Task: estimate the r²SCAN result for carbon dioxide-III [Cmce, No. 64] (remark: doubtful: it includes the strain energy of another functional's geometry).
Answer: relative total energy (P42/mnm phase taken as zero) -0.23 meV per atom